We ran r2SCAN on Cd3InAlO6 (R3m) and found that its hole conductivity effective mass (directional harmonic mean) is 1.013 m0.